Mg4Ag5Zn [P4/mmm], (110) surface, 4.6 Å film; r²SCAN; surface energy: 0.89 J/m²